According to mBJ, AgCuAlGaSe2Te2 (space group C2) (m/n superlattice, m = 1, n = 1) has a calculated band gap Eg of 1.32 eV.